First-principles data

- SrCa$_2$ZnN (Pmmm, orthorhombic): r2SCAN lattice constant a 4.860 Å, length of lattice vector b 4.868 Å, lattice parameter c 5.269 Å